First-principles data

crystal; system; functional; remark; net spin on the atom (in its Voronoi cell) [electrons]
diamond cubic elemental silicon; Sn-vacancy complex, charge +1, spin 1/2, about C2h symmetry, nucleus: Si with 3 Si at 2.34 to 2.39 Å and 1 Sn at 2.89 Å, 3.86 Å from the atom with the most spin, mean of 4 alike; r2SCAN on HSE06 geometries; sensitive to the k-mesh; 0.051